Simulation summary

crystal; symmetry; case; method; result
As6Ba3Ir3Ni2Ru; F222, no. 22; -; PBEsol; "density of states within about 0.4 eV of the Fermi level 0.676 states/eV per atom; energy of mixing from BaRuIrAs2 and BaNiIrAs2 in the I-4m2 structure -1.900 meV/atom"
MnMoV6; P4/mmm, no. 123; -; rMS-RPBEl; density of states within about 0.4 eV of the Fermi level 1.232 states/eV per atom
Al2NTi6; P-3m1, no. 164; -; LDA; density of states within about 0.4 eV of the Fermi level 1.020 states/eV per atom
Hf4CN3; P4/mmm; neutral N vacancy (site 1 of 2), 32-atom cell; HSE06; density of states within about 0.4 eV of the Fermi level 0.260 states/eV per atom
Pt2Sn3; P63/mmc; Al substituting for Sn (10-fold site), 16.7% Al; r2SCAN+rVV10; density of states within about 0.4 eV of the Fermi level 0.279 states/eV per atom
Mo3Se7TaTe; P3m1, no. 156; neutral Se vacancy (site 2 of 7), supercell of 36 atoms; rVV10; density of states within about 0.4 eV of the Fermi level 0.202 states/eV per atom
LaNi8P2; C2/m, no. 12; -; optB88-vdW; density of states within about 0.4 eV of the Fermi level 0.780 states/eV per atom
S4Se4TaW3; Pm, no. 6; Nb substitutional on W (site 3 of 3), 1/6 substitution; r2SCAN+D3(BJ); density of states within about 0.4 eV of the Fermi level 0.385 states/eV per atom